Computed values

- Ta2VO6 in P42/mnm, Au substituting for Ta, 1 in 8: r2SCAN meta-GGA (remark: not the ground state) net spin magnetic moment per cell 8 μB, highest spin magnetic moment among all atomic sites 1.709 μB
- lanthanum cobalt nitride (LaCoN3) in C2/m, cobalt-site iron, dopant: Fe, 25%: BEEF-vdW net spin magnetic moment per cell 1.001 μB, highest spin magnetic moment among all atomic sites 1.109 μB
- Ga2Se2Te in I41md, As substituting for Te, 1 in 6: r²SCAN+D4 net spin magnetic moment per cell 1 μB, highest spin magnetic moment among all atomic sites 0.445 μB
- c-Zr3N4 in I-43d, zirconium-site manganese, 1 out of 12: rSCAN (remark: doubtful: the moment doesn't fit the electron count, so bands are partly filled on this k-mesh) net spin magnetic moment per cell 3.824 μB, highest spin magnetic moment among all atomic sites 3.644 μB